anatase TiO2(001) ALD starting surface with 4.7 terminal hydroxyls (OH) per nm², reaction O-Ti(NEtMe)3* + H2O → O-Ti(NEtMe)2(OH)* + HNEtMe (co-reactant's ligand exchange; following O-H* + Ti(NEtMe)4 → O-Ti(NEtMe)3* + HNEtMe; the grafted Ti is bonded to one O of the surface), 1.28 nm² cell
functional: rev-vdW-DF2//r²SCAN+rVV10
remark: r2SCAN+rVV10 missed its lab check on barriers; a barrierless path may exist; a higher saddle may lie on the way; the saddle covers only a later part of the step; the starting surface has a lower form
E_a (relative to the path's starting point): 0.01 eV
apparent activation energy (TS relative to the separated reactants): -0.72 eV
maximum uphill energy along the full pathway through desorption, from any state to any later one: 0.38 eV

reaction SiH3N(CH3)2* → SiH2N(CH3)2* + H* on Si-terminated PtSi(011) (axes b < a < c) precovered with 3.8 CH3 per nm², 1.58 nm² cell
functional: harmonic transition-state theory on rev-vdW-DF2
remark: this method missed its lab check on clean surfaces' barriers; any barrier to entering the layer is left out; may be too fast, as any rise to the separated fragments isn't counted
log10 of the reactive sticking coefficient at 300 °C, neglecting site blocking by the layer: -1.0

gaseous SeMe(NHtBu), name: (tert-butylamido)(methyl)selenium
functional: ωB97M-V without VV10//ωB97X-D3(BJ)
remark: not checked against measurements
mean static electronic polarizability ⟨α⟩: 15.2 Å^3

zincblende zinc monosulfide, chromium dopant on a zinc site, net spin 3 μB at charge +1 and 4 μB at charge 0
functional: HSE06 hybrid DFT
remark: such energies were too low in their lab check
photon energy of vertical emission on electron capture at charge +1, if radiative: 2.04 eV
vertical absorption energy for exciting an electron from the defect at charge 0 to the conduction band: 2.97 eV
vertical photoluminescence energy for hole capture at charge 0: 0.41 eV
vertical optical ionization energy, hole to the valence band, initial charge state +1: 1.34 eV